Computed values

gas-phase fragmentation [AsOBr2]⁺ (rearranged structure) → O⁺ + AsBr2
functional: ωB97M-V//ωB97X-D3(BJ)
remark: not checked against measurements
dissociation energy (T = 0 K): 8.15 eV

the gas-phase dissociation AlMe(OH)2⁻ → AlMe(OH)⁻ + OH
functional: ωB97M-V//ωB97X-D3(BJ)
remark: not checked against measurements; the ion is at best metastable
dissociation energy (T = 0 K): 4.30 eV

gas-phase formation of OH⁺ from Cd(OH)⁺ by elimination of atomic Cd
functional: ωB97M-V//ωB97X-D3(BJ)
remark: not checked against measurements
dissociation energy (T = 0 K): 6.12 eV

gas-phase dissociation Al(iPr)Cl⁻ → Al(iPr) + Cl⁻
functional: ωB97M-V//ωB97X-D3(BJ)
remark: not checked against measurements
dissociation energy (T = 0 K): 1.65 eV

the gas-phase dissociation RuI2(CO)2⁺ → RuI2(CO) + CO⁺
functional: ωB97M-V//ωB97X-D3(BJ)
remark: not checked against measurements
dissociation energy (T = 0 K): 7.23 eV

gas-phase dissociation RuCp(SiH3)(CO)⁻ (rearranged) → Ru(SiH3)(CO) + Cp⁻
functional: ωB97M-V//ωB97X-D3(BJ)
remark: not checked against measurements
dissociation energy (T = 0 K): 3.81 eV

the gas-phase dissociation Co(CO)(NO)(PF3)⁻ → Co(NO)(PF3)⁻ + CO
functional: ωB97M-V//ωB97X-D3(BJ)
remark: not checked against measurements; spin-contaminated
dissociation energy (T = 0 K): 1.49 eV

GeF(OH)3⁻(g) → GeF(OH)2(g) + OH⁻(g)
functional: ωB97M-V//ωB97X-D3(BJ)
remark: not checked against measurements
dissociation energy (T = 0 K): 3.06 eV